Calculated properties

Calculations on Be on an interstitial site at the Shockley partial with a 30° angle between Burgers vector and dislocation line in Si (silicon) [No. 227] (Burgers vector 1/6⟨112⟩, line along ⟨110⟩, glide plane (111), core structure: glide set, with its core atoms paired along the line, one defect per 15.4 Å of line) with HSE06 on r²SCAN geometries (remark: the same calculation in r2SCAN missed its lab check) yield a binding energy to the dislocation (positive if they attract, Fermi level 0.16 eV above the valence band) of 0.48 eV and a binding energy to the dislocation (positive if they attract, Fermi level 1.11 eV above the valence band) of 1.28 eV.
With dielectric-dependent r²SCAN hybrid on r²SCAN geometries, we obtain for Na interstitial at the Te-core 30° Shockley partial dislocation in CdTe (cadmium telluride) [No. 216] (b = 1/6⟨112⟩, ξ ∥ ⟨110⟩, slip plane (111), lowest-energy core configuration found, one defect every 18.5 Å along the line) (remark: the same calculation in r2SCAN missed its lab check in Si; includes the potential of a charged line, which depends on the cell) a binding energy to the dislocation (positive if they attract, charge +1) of 0.84 eV.